TaWMo₂S₈ (space group Pm, #6), V_Mo⁰ (site 1 of 2), 24-atom simulation cell, with respect to the elemental phases by PET-OMat-S (machine-learned potential) (remark: doubtful: it includes the strain energy of another functional's geometry) => E_form 6.45 eV
KCd₄As₃ (space group R3̄m, #166), V_K⁰, 32-atom simulation cell, with respect to the elemental phases by HSE06 (remark: doubtful: it includes the strain energy of another functional's geometry) => E_form 2.36 eV
TiNi₂Te₃ (space group P2₁/m, #11), Ti_Ni⁰ (8-fold site), 24-atom simulation cell, with respect to the elemental phases by r2SCAN (remark: doubtful: it includes the strain energy of another functional's geometry) => E_form -1.04 eV
Ga4Al4Se7S (space group P3m1), neutral Se-on-Ga antisite (site 1 of 4), 48-atom cell, from the pure elements by SevenNet-l3i5+D3(BJ) (machine-learned potential) => E_form 1.96 eV
K₃WS₄ (space group I4̄3m, #217), S_W⁰, 32-atom simulation cell, with respect to the elemental phases by r²SCAN+SOC => E_form 3.02 eV
HfPdZn₂ (space group F4̄3m, #216), V_Zn⁰ (next to 4 Hf and 4 Zn), 32-atom simulation cell, with respect to the elemental phases by r2SCAN => E_form 0.63 eV
HfZr2MoC4 (space group R3m), neutral Hf vacancy, 32-atom cell, from the pure elements by PET-MAD-S 1.6 (machine-learned potential) => E_form 7.51 eV
Y3PtAl3Si2 (space group P-62m), neutral Y interstitial, 27-atom cell, from the pure elements by r²SCAN+SOC (remark: doubtful: it includes the strain energy of another functional's geometry) => E_form 6.13 eV
Y2MnNiO6 (space group C2/m), neutral H interstitial, 40-atom cell, from the pure elements by HSE06 (remark: doubtful: it includes the strain energy of another functional's geometry) => E_form 3.36 eV
TaWMo₂C₄ (space group P3m1, #156), V_Ta⁰, 32-atom simulation cell, with respect to the elemental phases by BLYP (remark: doubtful: it includes the strain energy of another functional's geometry) => E_form 3.13 eV
Y₂Pt₃AuAl₄ (space group P4̄m2, #115), Auᵢ⁰, 30-atom simulation cell, with respect to the elemental phases by vdW-DF2 (remark: doubtful: it includes the strain energy of another functional's geometry) => E_form 2.83 eV
Ta3Mn (space group Pm-3n), neutral Mn vacancy, 32-atom cell, Mn-rich by AM05 (remark: doubtful: it includes the strain energy of another functional's geometry) => E_form 3.55 eV